At the DFT (r2SCAN) level, TiV2C3 (I4/mmm) shows an energy of formation of -0.7 eV per atom.
At the DFT (r2SCAN) level, ReAl (Pm-3m) shows a volume of 14 Å³ per atom.
According to G0W0@r2SCAN (with r2SCAN's spin-orbit coupling added), AlGeO3 (P63/mcm) has a calculated least direct gap by G0W0 with spin-orbit coupling of 6.33 eV and a calculated excess of the least direct gap over the band gap by G0W0 with spin-orbit coupling of 0.00 eV.
At the DFT (r2SCAN) level, HfSnO4 (P21212) shows a lattice thermal conductivity along a at 300 K by the Boltzmann equation in r2SCAN of 14.88 W/(m K), a lattice thermal conductivity along b at 300 K by the Boltzmann equation in r2SCAN of 14.15 W/(m K), a lattice thermal conductivity along c at 300 K by the Boltzmann equation in r2SCAN of 9.03 W/(m K), a free path beyond which half of the heat is carried at 300 K by the Boltzmann equation in r2SCAN of 62.3 nm, a mean lattice thermal conductivity with one isotope of each element at 300 K by the Boltzmann equation in r2SCAN of 12.85 W/(m K) and a share of the heat-carrying phonons' scattering that is by four-phonon collisions at 300 K by the Boltzmann equation in r2SCAN of 2.8 %.
At the DFT (r2SCAN) level, TbCu4Au (F-43m) shows a width of the hyperbolic range of photon energy of 0.00 eV, a chroma C* of 11, a lightness L* of 76, a redness a* of -10, a yellowness b* of -5 and a least plasma energy over polarisations of 3.44 eV.
At the DFT (r2SCAN) level, Tl3InSb2Te2Se4 (P3m1) shows a density of 7.11 g/cm³, an energy above competing phases of 34 meV/atom and a cohesive energy of 2.78 eV/atom.
At the DFT (r2SCAN) level, Ta2NbVIr4Ge4 (I-42m) shows a shear modulus of 82 GPa and a Young's modulus of 219 GPa.
At the DFT (r2SCAN) level, the (01-12) surface plane of Co3InSnS2 (R-3m) (non-spin-polarized) (remark: may be polar) shows a surface energy of 1.2 J/m².
According to DFT (PBEsol), the (010) surface plane of WAlB MAB phase has a work function of 3.5 eV.
At the r2SCAN+rVV10 level, the (110) surface plane of chalcopyrite BeGeN2 shows a surface energy of 2.6 J/m².
According to DFT (r2SCAN), PbSb (P63/mmc) has a net moment of 0.0 μB per atom.
At the DFT (r2SCAN) level, the (0001) surface plane of MgBeSi2C3 (P63/mmc) shows a surface energy of 2.0 J/m².
According to r2SCAN, Reuss's bound at 300 K, LiMn2Te3 (Imm2) has a Reuss bulk modulus at 300 K by r2SCAN of 29.0 GPa.
According to DFT (r2SCAN), Dy2MgGe2 (P4/mbm) has an energy of formation of -0.9 eV per atom.
According to DFT (r2SCAN), the (10-10) surface plane of Sr2Bi2ZnTi3O12 (R3) has a surface energy of 1.0 J/m².
According to DFT (r2SCAN), PbTa2O6 (P4/mmm) has a bulk modulus of 219 GPa.